Computed values

When C$_{18}$H$_{10}$Cl$_2$N$_4$O$_4$ (space group P$\bar{1}$) is calculated with HSE06, the calculated electronic band gap is 4.0 eV.